Simulation summary

Formula & Space group & Theory & Result \\
\hline
Bi$_{2}$MoO$_{6}$ & Pca2$_{1}$ & r²SCAN & computed direct band gap 2.43 eV \\
Ca5Sb3H & P63/mcm & GGA-PBE & theoretical density 3.90 g/cc; E$_{hull}$ (compound itself excluded from the hull) -53 meV/atom; cohesive energy E$_{c}$ 3.19 eV per atom; electronic DOS g(E$_{F}$) 0.01 per eV per atom \\
Cs2InGaF6 & Fm-3m & r2SCAN+rVV10 & magnetic moment 0.00 μB per atom \\
Na$_{2}$SiO$_{3}$ & C2/m & HSE & computed band gap 6.58 eV \\
CaZn(CN)$_{4}$ & P4/nbm & r²SCAN & volume per atom 15.7 Å3/atom \\
LiSrLa$_{3}$MnO$_{8}$ & Amm2 & r2SCANh & r2SCANh band gap 3.37 eV; ΔE$_{g}$ (smallest vertical gap minus band gap, r²SCANh) 0.00 eV \\
La$_{8}$Ge$_{3}$I$_{8}$ & P$\bar{3}$m1 & r²SCAN & theoretical density 5.07 g/cc; E$_{hull}$ (compound itself excluded from the hull) 86 meV/atom; cohesive energy E$_{c}$ 4.23 eV per atom; electronic DOS g(E$_{F}$) 0.46 per eV per atom \\
K$_{2}$HgBr$_{4}$ & P2$_{1}$ & r2SCAN+rVV10 & volume per atom 33.9 Å3/atom \\
Sr$_{2}$Fe(CN)$_{2}$ & I4/mmm & r²SCAN & magnetic moment 0.28 μB per atom \\
CuSbS$_{2}$ & Pnma & HSE06+D3 & magnetic moment 0.00 μB per atom \\
Hf2BTe & P63/mmc & r2SCAN+rVV10 & volume per atom 18.5 Å3/atom \\
Cs$_{2}$BeSiS$_{4}$ & Imm2 & GGA-PBE & computed band gap 3.08 eV \\